Calculated properties

Calculations on chromium-doped ZrO$_2$, monoclinic P21/c polymorph, 18.8% cation-site substitution, 4.69% of O sites vacant as compensation (cell and ions relaxed to zero stress, single Zr$_{26}$Cr$_6$O$_{61}$ SQS cell) with r2SCAN (remark: not checked against measurements) yield a shortest pseudocubic lattice parameter of 5.128 Å, a median of the three pseudocubic lattice parameters of 5.135 Å and a maximum pseudocubic lattice parameter of 5.295 Å. Calculations on the gas-phase reaction e + AsO(OH) → As(OH) + O⁺ + 2e with CCSD(T)//ωB97X-D3(BJ) (remark: not checked against measurements) yield a thermodynamic threshold (T = 0 K) of 19.15 eV. Calculations on the reaction O-H* + Ru(tmm)(CO)3 → O-Ru(CO)3(tmm·H)* (Ru(tmm)(CO)3 = tricarbonyl(trimethylenemethane)ruthenium) at a full inhibitor layer of tris(dimethylamino)(methyl)silane (bound by SiMe(NMe2)3 + H* → SiC5H15N2* + C2H7N; 0.7 per nm²) on methylated amorphous SiO2 (a model of SiOCH), with 2.8 Si-CH3 and 1.4 OH per nm² (1.45 nm² cell, gas at 10 Pa) with transition-state theory on optB88-vdW//r2SCAN+rVV10 (remark: not checked against measurements; one patch of a glass that a learned potential made; the product can fall back, so it assumes a further step that takes 1 s; the slab may have a lower form; with estimated vibrations) yield a log10 of the net turnover frequency in s⁻¹ at 150 °C, neglecting competing reactions of -16.2, a log10 of the net turnover frequency in s⁻¹ at 250 °C, neglecting competing reactions of -15.7 and a log10 of the net turnover frequency in s⁻¹ at 350 °C, neglecting competing reactions of -15.4. Calculations on the complex formed by a N-for-C substitution and a F-for-C substitution in 4H-SiC (P6$_3$mc) (4H polytype, charge -1, spin 1/2, on the hexagonal site of C and the quasi-cubic site of C, about C1 symmetry, nucleus: C with 4 Si at 1.87 to 1.93 Å, 4.71 Å from the atom with the most spin) with PBEsol on HSE06 geometries yield a ¹³C Fermi contact term a of 31.7 MHz, an axial component b of the carbon-13 hyperfine tensor (A∥ = a + 2b) of 3.34 MHz and an atomic spin population (Voronoi partitioning) of 0.044 electrons. Calculations on an O atom (bonded to 3 In; 3.99 Å from the defect) at interstitial H (charge +1; as a hydroxyl; nearest metals Zn at 2.4 Å, In at 2.5 Å, Zn at 2.6 Å, In at 2.7 Å and Ga at 3.0 Å) in In-Ga-Zn oxide (amorphous, 4:2:3 metal atomic ratio) with r2SCAN (remark: such values missed their lab check; a learned potential made the glass) yield a C_Q(¹⁷O) of 4.77 MHz and an electric field gradient asymmetry parameter of 0.29. With LC-ωPBE-D3(BJ)/SMD//B3LYP-D4, we obtain for the cleavage of the Si–Sn bond by aqueous HF$_2$⁻ in the SiF$_3$-SnH$_3$ cluster model of SiGeSn (1 M etchant, 3 more waters treated explicitly, associative channel) (remark: this method missed its lab check) a G(TS4) − G(separated reactants) for H transfer at 25 °C of -4.8 kJ mol⁻¹ and a product-complex free energy at 25 °C, referenced to the free reactants of -123.1 kJ mol⁻¹. Calculations on a Ca-for-Ga substitution in monoclinic Ga$_2$O$_3$ (at the 4i position with 6 O nearest neighbours at 2.00 Å on average) with DD-RSH-CAM (remark: a lower state may be missing; the host's gap may be too wide; this method missed its lab check) yield a (0/1-) level relative to the valence band maximum of 1.92 eV and a (0/1-) level's depth below the conduction band minimum of 3.82 eV. With PBEsol ΔSCF on r2SCAN+rVV10 geometries, we obtain for a surface Ru atom (bonded to H and 9 Ru, and to Si of the adsorbate; 1.2 Å below the adsorbate-free surface's top heavy atom; one of 2 alike) beside reacted SiH3 (split into SiH2 (on O and Ru) and H (on Ru)) on Ru(0001) surface with a 1/4 ML p(2×2) oxygen adlayer in hcp hollow sites (adsorption density 0.99 nm⁻²) (remark: its lab check passed, but had no case like this; other products may be lower) a Ru 3d5/2 BE (vs. E$_F$, one-point calibration to experiment) of 279.72 eV and a binding energy offset of the ruthenium 3d5/2 photoemission peak from the substrate's own peak of -0.27 eV. Calculations on SiIN(C(CH3)(NCH(CH3)2))(CH(CH3)2) adsorbed on Ni-terminated δ-Ni2Si(100) (axes b < a < c) with rev-vdW-DF2 yield a Bader charge on the adsorbate (net) of 0.27 e, a work function change upon adsorption at one adsorbate per 1.57 nm² of -1.05 eV and a highest unscaled harmonic adsorbate frequency ω$_{max}$ of 3146 cm⁻¹. With harmonic transition-state theory on r2SCAN+rVV10//rev-vdW-DF2, we obtain for SiI$_2$CH$_2$CHCH$_2$* → SiICH$_2$CHCH$_2$* + I* on Ni/Si-terminated NiSi(111) (remark: the same calculation in rev-vdW-DF2 missed its lab check on barriers) a log10 k$_f$(200 °C) in s⁻¹ of 11.6, a log10 k$_f$(300 °C) in s⁻¹ of 11.8 and a log10 k$_f$(400 °C) in s⁻¹ of 11.9. Calculations on a substitutional Re dopant in Si (net magnetization 1 μB (q = 0), 0 μB (q = -1)) with DD-r2SCAN + one-dimensional multiphonon theory with HSE06 coupling (remark: from an extrapolated curve; other routes probably dominate; depends on where the coupling is taken; such values missed their lab check badly, and real capture can be far faster) yield a direct non-radiative multiphonon capture cross-section for holes at 300 K, defect initially in charge state -1 of 2.4e-23 cm². Calculations on an ordered monolayer of the carboxylic acid C19H38O2 (R-COOH → RCOO* + H*, R = octadecyl, H* on a surface anion) on adsorbate-free monoclinic HfO$_2$(-111) surface with optB88-vdW on rev-vdW-DF2 geometries (remark: not checked against measurements; a small difference, which magnifies errors) yield a reaction energy ΔE$_r$ per molecule inserted into the monolayer (from 2.29 to 4.58 molecules/nm², negative if downhill) of -3.9 eV. With PBEsol on HSE06 geometries, we obtain for the complex formed by H in an interstitial position and a C-for-N substitution in beta-Si$_3$N$_4$ (charge -1, spin 1/2, on the N site with 3 Si at a mean 1.74 Å, about Cs symmetry, nucleus: H with 1 C at 1.11 Å, part of the defect, 4.66 Å from the atom with the most spin) (remark: this charge is never the stable one) a ¹H isotropic hyperfine coupling constant of 16.1 MHz, a T(¹H) (A∥ = A$_{iso}$ + 2T) of 0.81 MHz and an atomic spin population (Voronoi partitioning) of 0.012 electrons. With rev-vdW-DF2, we obtain for Ge in place of one Si atom in the top plane of the Si-terminated hexagonal MoSi2(10-11) surface a vertical position of Ge above the clean surface's outermost atoms of 0.18 Å, a deviation of the germanium atom from the regular lattice position of 0.18 Å, a nearest-neighbor Ge–Si distance of 2.51 Å, a nearest-neighbor Ge–Mo distance of 2.75 Å, a Ge Bader charge of -0.06 e and a max. host atom displacement of 0.05 Å. Calculations on a C atom (in C4F2; bonded to 2 C, and to Ta of the surface) of reacted hexafluorobutadiene (split into C4F2 (on N and Ta) and 4 × F (on Ta)) on bare cubic TaN(100), distorted (coverage 0.65 per nm²) with RPBE ΔSCF on r2SCAN+rVV10 geometries (remark: not checked against measurements; the thin slab distorts; the surface is metastable, as it has a lower form; the slab is probably too thin, so it may be 0.4 eV off; other products may be lower) yield a core-level C 1s binding-energy shift (relative to C bonded to 2 C and F in gaseous C4F6, after adding the adsorbate-free surface's work function) of -7.54 eV. With r2SCAN+rVV10, we obtain for a single Mo adatom on Ta_1ML/Mo(110) (pseudomorphic) (remark: not checked against measurements; the added element's arrangement is assumed) an activation energy for adatom hopping along the easiest direction of 0.454 eV. With ωB97M-V//ωB97X-D3(BJ), we obtain for the gas-phase dissociation C6H5I → Ph + I (parent molecule: iodobenzene) (remark: not checked against measurements) a bond strength (BDE, 0 K) of 2.82 eV. Calculations on an N atom (in C5H15N2Si; bonded to 2 C and Si) of reacted SiMe2(NMe2)2 (split into C5H15N2Si (on W) and CH3 (on W)) on clean W(110) surface (adsorption density 0.88 nm⁻²) with PBEsol ΔSCF on r2SCAN+rVV10 geometries (remark: its lab check passed, but had no case like this; other products may be lower) yield a N 1s BE (vs. E$_F$, one-point calibration to experiment) of 398.42 eV. With CCSD(T)//ωB97X-D3(BJ), we obtain for gaseous GaMe2(CF3) (name: dimethyl(trifluoromethyl)gallium) (remark: not checked against measurements) a first adiabatic ionization energy of 9.15 eV, an adiabatic electron affinity of 0.64 eV and a vertical electron detachment energy of the anion of 1.58 eV. Calculations on a Zn atom (bonded to 4 O; to 5 O without the defect; 3.42 Å from the defect) at interstitial H (charge -1; as a hydroxyl; nearest metals Zn at 2.5 Å, In at 2.8 Å, In at 2.8 Å, Ga at 3.0 Å and Ga at 3.1 Å) in In-Ga-Zn oxide (amorphous, 4:1:1 metal atomic ratio) with r2SCAN (remark: such values missed their lab check; a learned potential made the glass; it may ionize in a larger cell; metals trap two of the electrons, and in HSE06 such forms are almost never as stable as charge +1) yield a ⁶⁷Zn quadrupolar coupling constant C_Q of -27.5 MHz and an electric field gradient asymmetry parameter of 0.48. With HISS, we obtain for an O vacancy near the interface of monoclinic HfO2(001) on amorphous SiO2 (0.2 Å into the monoclinic HfO2 from interface 1, total charge +2, reaction: H in the O vacancy + H on a nearby anion → the vacancy + H2) (remark: one path at one site in one model; the bonds that change differ from those named; may include a change elsewhere in the stack; not checked against measurements) a total-energy change from initial to final state of -1.58 eV. Calculations on the tetragonal P42/nmc phase of ZrO$_2$ with Sc on 6.25% of the cation sublattice, 1.56% of O sites vacant for charge compensation and a further 3.12% vacant without compensation (cell and ions relaxed to zero stress, single Zr$_{30}$Sc$_2$O$_{61}$ SQS cell) with r2SCAN (remark: the same calculation in r2SCAN+rVV10 missed its lab check) yield an average low-frequency dielectric constant at constant strain of 44.6, a smallest principal component of the clamped static dielectric tensor of 20.2, an intermediate principal static dielectric constant at constant strain of 54.1 and a highest principal static relative permittivity at constant strain of 59.6. With rev-vdW-DF2, we obtain for H absorbed interstitially just under the (111) surface of Cu (H adlayer at 9.9 at./nm² (5 at./cell), most weakly held atom buried at its energetically preferred site no more than 2.15 Å down, rest of the layer still on the surface) a ν$_{min}$(H) (lowest of 3 modes, fixed host) of 637 cm⁻¹, a frequency ν of the second stiffest of the three localized H modes with the host held fixed of 652 cm⁻¹ and a H vib. freq. (fixed host, max. of 3 modes) of 784 cm⁻¹. With transition-state theory on rev-vdW-DF2//r2SCAN+rVV10, we obtain for the reaction [C5H7O2]* + AlMe2(OiPr) → Me* + [C5H7O2]AlMe(OiPr)* (AlMe2(OiPr) = isopropoxodimethylaluminium) at a full inhibitor layer of acetylacetone (enol) (bound by Hacac + OH* → C5H7O2* + H2O; 3.6 per nm²), less one molecule per cell, on amorphous Al$_2$O$_3$ surface bearing 7.2 OH groups per nm² (supercell area 1.11 nm², p$_{gas}$ = 10 Pa) (remark: not checked against measurements; a higher saddle may lie on the way; one patch of a glass that a learned potential made; the product can fall back, so it assumes a further step that takes 1 s; the slab has a lower form; with estimated vibrations) a log10 of the net turnover frequency in s⁻¹ at 150 °C, neglecting competing reactions of -10.1, a log10 of the net turnover frequency in s⁻¹ at 250 °C, neglecting competing reactions of -11.4 and a log10 of the net turnover frequency in s⁻¹ at 350 °C, neglecting competing reactions of -12.2.